rutile TiO2 in P42/mnm, Fe on Ti's site, net spin 3 μB at charge +1 and 4 μB at charge 0 by HISS + one-dimensional multiphonon theory with HSE06 coupling (remark: one charge is never the lowest (negative U); the spin is unsure; depends on the cell's size; the host also self-traps holes; other routes probably dominate; such values missed their lab check badly, and real capture can be far faster) → hole-capture cross section of the 0 charge state at 300 K, direct multiphonon process 9.5e-19 cm²
individual Ru adatom at the Au(111) B-step with triangular microfacets by transition-state theory on PBEsol with r2SCAN+rVV10's prefactor (remark: the same calculation in r2SCAN+rVV10 missed its lab check on barriers; the adatom is metastable, as it's lower once it enters or rearranges the surface) → hop frequency per pathway for crossing the descending step at 25 °C 330 s⁻¹, hop frequency per pathway for crossing the descending step at 100 °C 31000 s⁻¹, hop frequency per pathway for crossing the descending step at 250 °C 5.5e+06 s⁻¹, hop frequency per pathway for crossing the descending step at 400 °C 9.8e+07 s⁻¹
alpha-gallium(III) nitride, Be$_{Ga}$–As$_{N}$, charge 0, spin 1/2, about Cs symmetry, nucleus: N with 1 Be at 1.73 Å and 3 Ga at 1.94 to 1.98 Å, 3.02 Å from the atom with the most spin by PBEsol on HSE06 geometries → isotropic part of the nitrogen-14 hyperfine tensor 8.21 MHz, axial part b of the ¹⁴N hyperfine interaction (A∥ = a$_{iso}$ + 2b) 3.62 MHz, Voronoi spin population of the atom 0.072 electrons
otherwise clean InP(110) surface, reaction Cl* + H* → HCl(g) (recombinative desorption) at two top atoms that face each other across a trough (In-Cl and P-H), slab model with a 1.47 nm² lateral cell by ωB97M-V//r2SCAN+rVV10 (remark: not checked against measurements) → energy of reaction to the separated products 1.39 eV, ΔE$_r$ to the adsorbed product state, prior to desorption 1.01 eV, desorption energy of the gas-phase product 0.38 eV
C on Si's site near the interface of nitrided SiO2 on 4H-SiC(11-20), 0.9 Å into the 4H-SiC from interface 1, at a site bonded to 1 C + 2 N + 1 O, Fermi level at the VBM of 4H-SiC, against graphite and Si by HISS (remark: one site in one model; not checked against measurements) → formation energy, charge state +2 6.01 eV, formation energy, charge state +1 5.54 eV, formation energy, charge state 0 5.87 eV, formation energy, charge state -1 9.53 eV, formation energy, charge state -2 14.05 eV
Sr single atom on a free-standing 1H-TaS$_2$ monolayer with a single O-for-S substitution in the top S layer, landing site for approach from below by rev-vdW-DF2 → net atomic charge of Sr from Bader analysis 1.51 e, Hirshfeld-partitioned spin magnetization on Sr 0.00 Bohr magnetons, N↑ − N↓ 0.0 Bohr magnetons, nearest-neighbour Sr–S distance 2.71 Å
TiSi$_2$(001) (Strukturbericht C54, clean surface), surface Si atom (bonded to 2 Si and 4 Ti, and to S of the adsorbate; 0.1 Å below the adsorbate-free surface's top heavy atom) beside adsorbed atomic S, surface coverage 0.64 nm⁻² by r2SCAN ΔSCF on r2SCAN+rVV10 geometries (remark: its lab check passed, but had no case like this; the thin slab distorts; the surface is metastable, as it has a lower form) → binding energy of the Si 2p3/2 photoemission line (zero at the Fermi level, calibrated using one measured line) 99.64 eV, Si 2p3/2 core-level shift with respect to the substrate line 0.66 eV, initial-state Si 2p3/2 chemical shift referenced to the substrate signal 0.68 eV, Si 2p3/2 core-level shift from the substrate line (final-state part only) -0.02 eV
O vacancy near the interface of a SiO$_2$ layer on the polar faces of GaN, depth 2.5 Å in a-SiO$_2$ from interface 1 with the Ga face (0001) of GaN by HISS (remark: one site in one model; the defect moves or rebonds away from this site; the same calculation in HSE06 missed its lab check) → energy of the +2/0 transition level relative to the valence-band edge of GaN 2.12 eV
bare β-Si3N4(0001), surface Si atom (bonded to 3 N, and to Si of the adsorbate; 0.1 Å below the adsorbate-free surface's top heavy atom) beside the adsorbed product of the step SiCl3* → SiCl2* + Cl* (earlier: Si2Cl6 dissociates at its bond to SiCl3; SiCl3 = trichlorosilyl), coverage 0.67 per nm² by r2SCAN on r2SCAN+rVV10 geometries (remark: the surface is metastable, as it has a lower form; the product may have lower forms) → ground-state Bader charge of Si 2.35 e, final-state Bader charge of Si, including the core-hole charge 1.81 e
monoclinic HfO2 in P21/c, Ba on Hf's site next to F on O's site, on the O site with 3 Hf neighbours at a mean 2.08 Å, net spin 1 μB at charge 0 and 0 μB at charge -1 by HSE06 + one-dimensional multiphonon theory (remark: one charge is never the lowest (negative U); the host also self-traps holes; from an extrapolated curve; near or past the s-wave limit, so it only shows fast capture; such values missed their lab check badly, and real capture can be far faster) → hole-capture cross section of the -1 charge state at 300 K, direct multiphonon process 5.9e-14 cm², hole-capture cross section of the -1 charge state at 150 K, direct multiphonon process 1.2e-13 cm², hole-capture cross section of the -1 charge state at 450 K, direct multiphonon process 3.8e-14 cm², hole capture coefficient C$_p$ at 300 K by direct multiphonon capture, initial charge state -1 3.9e-07 cm³/s, activation energy of the hole capture cross section near 300 K for charge state -1 -0.03 eV
cyclo[CH$_2$CH$_2$CH$_2$CH$_2$CH]* on Pt(111) by rev-vdW-DF2 → shortest adsorbate-to-substrate C–Pt bond distance 2.12 Å, longest intra-adsorbate C-C bond length 1.55 Å
surface reaction (CH$_3$)$_3$CNH$_2$_ads → CH$_3$C(CH$_2$)(CH$_3$)NH$_2$_ads + H_ads on Mo(110) with 1.7 × 10¹⁴ cm⁻² of preadsorbed C$_6$H$_6$, slab area 1.75 × 10⁻¹⁴ cm² per cell by harmonic transition-state theory on rev-vdW-DF2 (remark: this method missed its lab check on clean surfaces' barriers; may be too fast, as any rise to the separated fragments isn't counted) → log10 k$_f$(200 °C) in s⁻¹ 7.6, log10 k$_f$(300 °C) in s⁻¹ 8.4, log10 k$_f$(400 °C) in s⁻¹ 9.0